Computed values

| Formula | Symmetry | System | Theory | Remark | Result | lab value |
|---|---|---|---|---|---|---|
| vaesite (NiS<sub>2</sub>) | - | S-site P, 1 in 16 | DFT-PBEsol | - | N(E) within ~0.4 eV of E<sub>F</sub> 0.686 states/eV per atom | - |
| PdTiMoS6 | Cm | sheet, 1 layer | optB88-vdW | doubtful | work function 5.7 eV | - |
| TiPtSi2 | Pmn21 | (100) surface, 4.0 Å film | DFT (LDA) | - | work function 4.8 eV | - |
| MgHgB4C4 | P2/m | neutral C vacancy (site 1 of 2), 40-atom cell | DFT-PBE | - | N(E) within ~0.4 eV of E<sub>F</sub> 0.158 states/eV per atom | - |
| ZnO | - | - | PBE+D3(BJ) | doubtful: it includes the strain energy of another functional's geometry | formation enthalpy -1.4 eV per atom | formation enthalpy -348.3 kJ/mol, or -1.805 eV/atom (zincite, 298 K) |
| PbSiC2 | P3m1 | (11-20) surface, 6.8 Å film | DFT-HSE06 | doubtful: the step to a band edge, which was taken from another method's bands, may not hold here | computed direct gap E<sub>g</sub>,dir 0.820 eV | - |
| ordered Sn<sub>0.5</sub>Si<sub>0.25</sub>Ge<sub>0.25</sub>O<sub>2</sub> | Cmmm | - | rigid-ion Morse (force field) | - | excess enthalpy over a mechanical mixture of Cmmm SnGeO<sub>4</sub> and Cmmm SnSiO<sub>4</sub> 5.325 meV per atom | - |
| Al<sub>2</sub>NP | R3m | neutral P antisite on the Al site (4-fold site), 28-atom cell | mBJ | doubtful | total spin moment per cell 0.100 Bohr magnetons; largest atomic spin magnetic moment 0.004 Bohr magnetons | - |
| theta-TaN | P-6m2 | (11-20) slab, 5.9 Å film | DFT-r2SCAN | doubtful: it includes the strain energy of another functional's geometry | surface energy γ 3.4 J m-2 | - |
| WSiC2 | R3m | B substituting for Si, 1 in 7 | DFT-PBEsol | - | N(E) within ~0.4 eV of E<sub>F</sub> 0.363 states/eV per atom | - |
| PtZrSi | Pnma | - | rev-vdW-DF2 | doubtful: it includes the strain energy of another functional's geometry | formation enthalpy -1.2 eV per atom | - |
| ordered Hf<sub>0.5</sub>Zr<sub>0.5</sub>NbN<sub>2</sub> | Pmm2 | - | DFT-PBEsol | - | crystal density 9.695 g/cc; mean NN distance 2.207 Å; mean interatomic distance between zirconium and its 6 nearest neighbouring atoms 2.265 Å; mean interatomic distance between hafnium and its 6 nearest neighbouring atoms 2.246 Å | - |